Calculations on titanium oxyfluoride (TiOF2) (space group P4/mmm, #123) with DFT (r2SCAN) yield an electrons per atom (filled shells, Ti 3d) of 1.8, a band centre from the valence band top (filled shells, Ti 3d) of -3.37 eV, an electrons per atom (filled shells, O 2p) of 4.8, a band centre from the valence band top (filled shells, O 2p) of -1.14 eV, an electrons per atom (filled shells, F 2p) of 5.5 and a band centre from the valence band top (filled shells, F 2p) of -3.97 eV.
Calculations on C11H14Ag2I3NS2 (space group P-1, #2) with r2SCAN+rVV10 yield an electrons per atom (filled shells, Ag 4d) of 9.9, a band centre from the valence band top (filled shells, Ag 4d) of -2.87 eV, an electrons per atom (filled shells, C 2p) of 2.8, a band centre from the valence band top (filled shells, C 2p) of -5.67 eV, an electrons per atom (filled shells, N 2p) of 2.6 and a band centre from the valence band top (filled shells, N 2p) of -6.46 eV.
Calculations on La5Pt2Au2 (space group Cmce, #64) with DFT (r2SCAN) yield an electrons per atom (filled shells, Au 5d) of 9.5 and a band centre from the Fermi level (filled shells, Au 5d) of -5.00 eV.
Calculations on ZrRhIr2 (space group P4/mmm, #123) with DFT (r2SCAN) yield an electrons per atom (filled shells, Zr 4d) of 3.0, a band centre from the Fermi level (filled shells, Zr 4d) of -3.09 eV, an electrons per atom (filled shells, Rh 4d) of 8.2, a band centre from the Fermi level (filled shells, Rh 4d) of -2.72 eV, an electrons per atom (filled shells, Ir 5d) of 7.9 and a band centre from the Fermi level (filled shells, Ir 5d) of -2.93 eV.
Calculations on CsNaAc2O4 (space group Cmcm, #63) with DFT (r2SCAN) yield an electrons per atom (filled shells, Cs 5p) of 5.9, a band centre from the valence band top (filled shells, Cs 5p) of -7.92 eV, an electrons per atom (filled shells, Ac 6d) of 1.2, a band centre from the valence band top (filled shells, Ac 6d) of -1.53 eV, an electrons per atom (filled shells, Ac 5f) of 0.4 and a band centre from the valence band top (filled shells, Ac 5f) of -1.03 eV.
Calculations on Zr4InC3 (space group P63/mmc, #194) with DFT (r2SCAN) yield an electrons per atom (filled shells, Zr 4d) of 2.8, an electrons per atom (filled shells, In 5s) of 1.2, a band centre from the Fermi level (filled shells, In 5s) of -5.20 eV, an electrons per atom (filled shells, In 5p) of 2.2, a band centre from the Fermi level (filled shells, In 5p) of -2.19 eV and an electrons per atom (filled shells, C 2p) of 3.3.
With r2SCAN+rVV10, we obtain for TbAg3(CN)6·3H2O (space group P63/mcm, #193) an electrons per atom (filled shells, O 2p) of 5.0, a band centre from the valence band top (filled shells, O 2p) of -5.10 eV, an electrons per atom (filled shells, N 2p) of 3.6, a band centre from the valence band top (filled shells, N 2p) of -3.72 eV, an electrons per atom (filled shells, H 1s) of 0.4 and a band centre from the valence band top (filled shells, H 1s) of -8.07 eV.
With DFT (r2SCAN), we obtain for Sc6Ga5Sb (space group Cmmm, #65) an electrons per atom (filled shells, Sc 3d) of 1.9, a band centre from the Fermi level (filled shells, Sc 3d) of -1.80 eV, an electrons per atom (filled shells, Ga 4s) of 1.2, a band centre from the Fermi level (filled shells, Ga 4s) of -6.53 eV, an electrons per atom (filled shells, Ga 4p) of 2.4 and a band centre from the Fermi level (filled shells, Ga 4p) of -2.68 eV.
With DFT (r2SCAN), we obtain for Ni12AlSb3 (space group P4/mmm) an electrons per atom (filled shells, Sb 5p) of 3.5 and a band centre from the Fermi level (filled shells, Sb 5p) of -5.58 eV.
With DFT (r2SCAN), we obtain for Eu5(BO3)3F (space group Pnma, #62) an electrons per atom (filled shells, O 2p) of 4.8, a band centre from the valence band top (filled shells, O 2p) of -6.66 eV, an electrons per atom (filled shells, F 2p) of 5.5 and a band centre from the valence band top (filled shells, F 2p) of -7.50 eV.
With DFT (r2SCAN), we obtain for Ba2MgAu3In4 (space group P-4m2, #115) an electrons per atom (filled shells, Ba 5p) of 6.0, a band centre from the Fermi level (filled shells, Ba 5p) of -13.68 eV, an electrons per atom (filled shells, Au 5d) of 9.7, a band centre from the Fermi level (filled shells, Au 5d) of -4.60 eV, an electrons per atom (filled shells, In 5s) of 1.5 and a band centre from the Fermi level (filled shells, In 5s) of -5.35 eV.
Calculations on NaTl2InF6 (space group Fm-3m, #225) with DFT (r2SCAN) yield an electrons per atom (filled shells, Tl 6s) of 1.8, a band centre from the valence band top (filled shells, Tl 6s) of -1.66 eV, an electrons per atom (filled shells, Tl 6p) of 0.4, a band centre from the valence band top (filled shells, Tl 6p) of -2.40 eV, an electrons per atom (filled shells, In 5s) of 0.4 and a band centre from the valence band top (filled shells, In 5s) of -4.70 eV.
Calculations on SrTbAuTe3 (space group Cmcm, #63) with r2SCAN+rVV10 yield an electrons per atom (filled shells, Tb 5d) of 2.0, an electrons per atom (filled shells, Au 5d) of 9.8, a band centre from the valence band top (filled shells, Au 5d) of -4.43 eV, an electrons per atom (filled shells, Te 5s) of 1.8, a band centre from the valence band top (filled shells, Te 5s) of -11.35 eV and an electrons per atom (filled shells, Te 5p) of 4.8.
With r2SCAN+rVV10, we obtain for InHf2Te4 (space group P2/m, #10) an electrons per atom (filled shells, Te 5p) of 4.4 and a band centre from the Fermi level (filled shells, Te 5p) of -3.61 eV.
Calculations on La2Rh2Sn (space group C2/c, #15) with DFT (r2SCAN) yield an electrons per atom (filled shells, La 5d) of 2.1, a band centre from the Fermi level (filled shells, La 5d) of -2.32 eV, an electrons per atom (filled shells, La 4f) of 0.2, a band centre from the Fermi level (filled shells, La 4f) of -1.79 eV, an electrons per atom (filled shells, Rh 4d) of 8.4 and a band centre from the Fermi level (filled shells, Rh 4d) of -2.32 eV.
With r2SCAN+rVV10, we obtain for GaBi (space group P4/nmm) an electrons per atom (filled shells, Ga 4s) of 1.4, a band centre from the Fermi level (filled shells, Ga 4s) of -5.49 eV, an electrons per atom (filled shells, Ga 4p) of 1.8, an electrons per atom (filled shells, Bi 6s) of 1.8, a band centre from the Fermi level (filled shells, Bi 6s) of -10.63 eV and an electrons per atom (filled shells, Bi 6p) of 3.0.
With r2SCAN+rVV10, we obtain for TiNbTe4 (space group P2/m, #10) an electrons per atom (filled shells, Te 5p) of 4.3 and a band centre from the Fermi level (filled shells, Te 5p) of -3.06 eV.
With DFT (r2SCAN), we obtain for KBi(SO4)Cl2 (space group P212121, #19) an electrons per atom (filled shells, S 3p) of 1.2, a band centre from the valence band top (filled shells, S 3p) of -6.03 eV, an electrons per atom (filled shells, Cl 3p) of 5.5, a band centre from the valence band top (filled shells, Cl 3p) of -0.96 eV, an electrons per atom (filled shells, O 2p) of 4.9 and a band centre from the valence band top (filled shells, O 2p) of -2.78 eV.
With DFT (r2SCAN), we obtain for Ca2RhPt3Sb4 (space group P-4m2, #115) an electrons per atom (filled shells, Rh 4d) of 8.6, a band centre from the Fermi level (filled shells, Rh 4d) of -2.31 eV, an electrons per atom (filled shells, Pt 5d) of 9.2, a band centre from the Fermi level (filled shells, Pt 5d) of -3.79 eV, an electrons per atom (filled shells, Sb 5s) of 1.7 and a band centre from the Fermi level (filled shells, Sb 5s) of -10.07 eV.
With DFT (r2SCAN), we obtain for NbPtGa (space group F-43m, #216) an electrons per atom (filled shells, Ga 4p) of 2.4 and a band centre from the valence band top (filled shells, Ga 4p) of -2.59 eV.
With DFT (r2SCAN), we obtain for CuSnP2 (space group I-42d) an electrons per atom (filled shells, Cu 3d) of 9.6, a band centre from the Fermi level (filled shells, Cu 3d) of -3.17 eV, an electrons per atom (filled shells, Sn 5s) of 1.3, a band centre from the Fermi level (filled shells, Sn 5s) of -7.97 eV, an electrons per atom (filled shells, Sn 5p) of 2.2 and an electrons per atom (filled shells, P 3p) of 3.8.
Calculations on SrSc2O4 (space group Fd-3m) with DFT (r2SCAN) yield an electrons per atom (filled shells, Sc 3d) of 1.2, a band centre from the valence band top (filled shells, Sc 3d) of -2.09 eV, an electrons per atom (filled shells, O 2p) of 5.1 and a band centre from the valence band top (filled shells, O 2p) of -1.57 eV.
With r2SCAN+rVV10, we obtain for RbKCdCl4 (space group I4mm) an electrons per atom (filled shells, Rb 4p) of 6.0, a band centre from the valence band top (filled shells, Rb 4p) of -8.69 eV, an electrons per atom (filled shells, K 3p) of 6.0, a band centre from the valence band top (filled shells, K 3p) of -11.68 eV, an electrons per atom (filled shells, Cd 4d) of 10 and a band centre from the valence band top (filled shells, Cd 4d) of -6.53 eV.
Calculations on Sn3Sb8 (space group R-3m, #166) with r2SCAN+rVV10 yield an electrons per atom (filled shells, Sn 5s) of 1.7, a band centre from the Fermi level (filled shells, Sn 5s) of -6.86 eV, an electrons per atom (filled shells, Sn 5p) of 2.2, a band centre from the Fermi level (filled shells, Sn 5p) of -3.65 eV, an electrons per atom (filled shells, Sb 5s) of 1.7 and a band centre from the Fermi level (filled shells, Sb 5s) of -9.50 eV.
With r2SCAN+U, we obtain for BiNiPuO6 (space group P-31c, #163) an electrons per atom (filled shells, Pu 6d) of 1.6, a band centre from the valence band top (filled shells, Pu 6d) of -4.37 eV, an electrons per atom (filled shells, Pu 5f) of 4.7, a band centre from the valence band top (filled shells, Pu 5f) of -2.58 eV, an electrons per atom (filled shells, O 2p) of 4.7 and a band centre from the valence band top (filled shells, O 2p) of -3.05 eV.
With r2SCAN+rVV10, we obtain for Ga4AlSb5 (space group R3m) an electrons per atom (filled shells, Sb 5p) of 3.4 and a band centre from the valence band top (filled shells, Sb 5p) of -2.96 eV.
Calculations on La2YIr (space group Pnma, #62) with DFT (r2SCAN) yield an electrons per atom (filled shells, Ir 5d) of 8.0 and a band centre from the Fermi level (filled shells, Ir 5d) of -2.74 eV.
With DFT (r2SCAN), we obtain for Sc6Ni18Ge11 (space group Immm, #71) an electrons per atom (filled shells, Sc 3d) of 2.0, a band centre from the Fermi level (filled shells, Sc 3d) of -2.62 eV, an electrons per atom (filled shells, Ni 3d) of 8.9, a band centre from the Fermi level (filled shells, Ni 3d) of -2.19 eV, an electrons per atom (filled shells, Ge 4s) of 1.4 and a band centre from the Fermi level (filled shells, Ge 4s) of -9.79 eV.
Calculations on C10H10N4O (space group P-1, #2) with r2SCAN+rVV10 yield an electrons per atom (filled shells, C 2p) of 2.8, a band centre from the valence band top (filled shells, C 2p) of -4.89 eV, an electrons per atom (filled shells, H 1s) of 0.6, a band centre from the valence band top (filled shells, H 1s) of -5.42 eV, an electrons per atom (filled shells, O 2p) of 5.1 and a band centre from the valence band top (filled shells, O 2p) of -3.02 eV.
With DFT (r2SCAN), we obtain for RhZnIn (space group Cmcm, #63) an electrons per atom (filled shells, In 5p) of 2.3 and a band centre from the Fermi level (filled shells, In 5p) of -3.43 eV.
Calculations on NaZnFe2(PO4)3 (space group P212121, #19) with r2SCAN+U yield an electrons per atom (filled shells, O 2p) of 5.1 and a band centre from the valence band top (filled shells, O 2p) of -2.83 eV.
With r2SCAN+U, we obtain for Ba4FeRuO8 (space group Cmmm, #65) an electrons per atom (filled shells, Ba 5p) of 5.9, a band centre from the valence band top (filled shells, Ba 5p) of -10.99 eV, an electrons per atom (filled shells, Fe 3d) of 5.7, a band centre from the valence band top (filled shells, Fe 3d) of -5.67 eV, an electrons per atom (filled shells, Ru 4d) of 5.6 and a band centre from the valence band top (filled shells, Ru 4d) of -3.96 eV.